DFT results

## non-crystalline Al$_2$O$_3$ with 7.2 surface OH groups per square nanometer, tricarbonyl(cycloheptatriene)molybdenum adsorbed on a full inhibitor layer of aniline (bound by aniline + OH* → C6H6N* + H2O; 4.5 per nm²), less one molecule per cell,, 1.11 nm² surface unit cell
transition-state theory on optB88-vdW//r²SCAN+rVV10 results
remark: not checked against measurements; one patch of a glass that a learned potential made; the slab has a lower form; with estimated vibrations
Arrhenius activation energy of molecular desorption (250 °C): 0.74 eV
log10 of the rate constant of molecular desorption in s⁻¹ (150 °C): 9.1
log10 of the rate constant of molecular desorption in s⁻¹ (250 °C): 10.8
log10 of the rate constant of molecular desorption in s⁻¹ (350 °C): 11.9

## methylated amorphous SiO2 (a model of SiOCH), with 2.8 Si-CH3 and 1.4 OH per nm², tetrakis(dimethylamido)zirconium adsorbed, 1.45 nm² cell
transition-state theory on r²SCAN+rVV10 results
remark: not checked against measurements; one patch of a glass that a learned potential made; the slab may have a lower form
Arrhenius activation energy of molecular desorption (250 °C): 1.11 eV
log10 of the prefactor of molecular desorption in s⁻¹ (250 °C): 22.3
log10 of the rate constant of molecular desorption in s⁻¹ (150 °C): 9.0
log10 of the rate constant of molecular desorption in s⁻¹ (250 °C): 11.6